Calculated properties

According to r²SCAN with HSE06 band edges, Pm substituting for Y (Pm_Y) in orthorhombic YOF (yttrium oxide fluoride) in Pnma, no. 62 (remark: further charges may be stable) has a unpaired electrons outside 4f shells (charge 0) of 0.00, a unpaired electrons outside 4f shells (charge -1) of 1, a unpaired electrons outside 4f shells (charge -3) of 1 and a unpaired electrons outside 4f shells (charge -4) of 0.00.
At the DFT (r2SCAN) level, cubic Co₄SnS₈(100) in F-43m, no. 216 (terminated by 2 S over 2 Co, from the bulk band edges) shows an ionization energy of 5.9 eV.